Y₃Si₅/Si(111) Schottky junction, with segregated Ge by r2SCAN with HSE06 band edges (remark: this method failed its lab check) → electron Schottky barrier 0.18 eV, hole Schottky barrier 0.94 eV
CoSi(110)/cubic CdSe(110) stack by r2SCAN+rVV10 with HSE06 band edges (remark: this method failed a lab check: a barrier's change between two metals on one substrate) → electron Schottky barrier -0.34 eV, hole Schottky barrier 1.73 eV
La₅Si₃/Si(111) Schottky junction, with segregated F by r2SCAN with HSE06 band edges (remark: this method failed its lab check) → electron Schottky barrier 0.43 eV, hole Schottky barrier 0.69 eV
TiSi/Si(110) Schottky junction, with segregated S by r2SCAN with HSE06 band edges (remark: this method failed its lab check) → electron Schottky barrier 0.32 eV, hole Schottky barrier 0.80 eV